Compound	Space group	System	Method	Formation energy from the elements [eV/atom]
hexagonal BaIrTe3	P63/mmc, no. 194	-	r2SCAN	-0.8
cubic ZrFeSb	F-43m, no. 216	no spin	r2SCAN	-0.3
rhombohedral MgFeInO4	R3m, no. 160	-	r²SCAN+U	-2.2
BaSnBi	P-6m2	no spin	r2SCAN	-0.7